{"compound": "VMn2Al5", "space_group": "I4/mmm", "system": "(100) surface, 9.5 Å film", "method": "DFT (PBEsol)", "electronic DOS in a window of about ±0.2 eV centered on the Fermi energy [states/eV per atom]": 0.460, "spin polarization near the Fermi level [%]": -20.10, "largest on-site spin moment [μB]": 2.966}
{"compound": "ordered Hf0.5Zr0.5B2(11-20)", "space_group": "P6/mmm", "system": "thickness t = 7.9 Å", "method": "BEEF-vdW", "electronic DOS in a window of about ±0.2 eV centered on the Fermi energy [states/eV per atom]": 0.448}
{"compound": "MgLa3Zn4", "space_group": "R-3m", "system": "(10-10) surface, 4.4 Å film", "method": "DFT (PBEsol)", "remark": "doubtful", "electronic DOS in a window of about ±0.2 eV centered on the Fermi energy [states/eV per atom]": 1.098}
{"compound": "RhPd5", "space_group": "P4/mmm", "method": "DFT-LDA", "electronic DOS in a window of about ±0.2 eV centered on the Fermi energy [states/eV per atom]": 2.029}
{"compound": "La2GaTe(001)", "space_group": "Cmcm", "system": "thickness t = 13.1 Å", "method": "r2SCAN+SOC", "electronic DOS in a window of about ±0.2 eV centered on the Fermi energy [states/eV per atom]": 0.765}
{"compound": "HfCoAs(010)", "space_group": "Pnma", "system": "thickness t = 9.4 Å", "method": "r2SCAN meta-GGA", "electronic DOS in a window of about ±0.2 eV centered on the Fermi energy [states/eV per atom]": 0.662}
{"compound": "LaAu", "system": "(001) slab, approximately 9 Å thick", "method": "r2SCAN meta-GGA", "electronic DOS in a window of about ±0.2 eV centered on the Fermi energy [states/eV per atom]": 0.981}
{"compound": "SrYZn2Ga2(11-20)", "space_group": "P-3m1", "system": "thickness t = 6.7 Å", "method": "HISS", "electronic DOS in a window of about ±0.2 eV centered on the Fermi energy [states/eV per atom]": 0.601}